Calculated properties

crystal  symmetry  theory  cell volume per atom [Å3/atom]
Cu4VO4  Pban  r²SCAN+U  10.8